Calculated properties

hexagonal AgK5S3 [P-62m] by PET-MAD-S 1.6 (machine-learned potential) -> ΔE_f -1.01 eV/atom
orthorhombic VNbAsP [Imm2] by PET-OMat-S (machine-learned potential) -> ΔE_f -0.68 eV/atom
monoclinic PtPdSe2 [C2/m] by DFT-LDA -> ΔE_f -0.21 eV/atom
monoclinic BiAlScLaO6 [Pm] by optB86b-vdW (remark: doubtful: it includes the strain energy of another functional's geometry) -> ΔE_f -2.91 eV/atom
RbOs2S6 [Fd-3m] by DFT (PBEsol) -> ΔE_f -0.11 eV/atom
WSiC2 [Cm] by DFT (PBE) (remark: doubtful: it includes the strain energy of another functional's geometry) -> ΔE_f 0.27 eV/atom
orthorhombic Ga3PSb2 [C222] by r2SCAN+rVV10 (remark: doubtful: it includes the strain energy of another functional's geometry) -> ΔE_f -0.24 eV/atom
trigonal SnCd2MgO4 [P3m1] by r2SCAN meta-GGA (remark: doubtful: it includes the strain energy of another functional's geometry) -> ΔE_f -1.45 eV/atom
L21 SnRh2Mn by MACE-MPA-0 (machine-learned potential) -> ΔE_f -0.47 eV/atom
WTiMo2S8 [Pm] by PBE+D3(BJ) -> ΔE_f -0.91 eV/atom
tetragonal ordered MgS0.5Se0.5 [P-4m2] by DFT (PBEsol) -> ΔE_f -1.31 eV/atom
orthorhombic MoReO6 [Cmmm] by DFT (PBE) (remark: doubtful) -> ΔE_f -1.76 eV/atom